Computed values

Crystal  Case  Method  Remark  Nuclear quadrupole interaction constant C_Q(¹¹⁵In) [MHz]
amorphous InGaZnO4 of low density (5.24 g/cm³)  In atom (bonded to 6 O at 2.09 to 2.33 Å), defect-free, quenched sample 5  r2SCAN with semicore states  such values missed their lab check, which had only other elements; a learned potential made the glass  -242